According to DFT (PBEsol), Pd3Cu7 (space group C2/m) (ε_[001] = -1.2%, uniaxial) has a volume per atom of 12 Å³/atom.
According to HSE06 hybrid DFT, PtAgSn6 (space group R-3) has a formation energy from the elements of -0.1 eV per atom.